First-principles data

HSE06@PBE gives a 2D sheet of InS an ionisation energy of 6.92 eV.
HSE06@PBE predicts that Li4TeSeO6 (No. 1) ((1+1) SL) has a calculated E_gap of 4.41 eV.
DFT-LDA predicts that a 2D sheet of Bi2Se2Te has an ionisation energy of 6.12 eV.
GGA-PBEsol gives TiRuPtCu (No. 47) (remark: doubtful) a N(E) within ~0.4 eV of E_F of 0.702 states/eV per atom.